r²SCAN+rVV10 predicts that wurtzite AlN with Zn on 16.7% of the cation sites and Hf on 16.7% of the cation sites ((0001) film at +3% biaxial strain, one quasi-random Al32Zn8Hf8N48 cell) (remark: not checked against measurements) has an open-circuit LA velocity along c, vL^D of 7.20 km s⁻¹.
r2SCAN predicts that wurtzite ZnO with Mg on 16.7% of the cation sites ((0001) film at -2% biaxial strain, one quasi-random Zn40Mg8O48 cell) (remark: not checked against measurements) has an open-circuit LA velocity along c, vL^D of 7.08 km s⁻¹.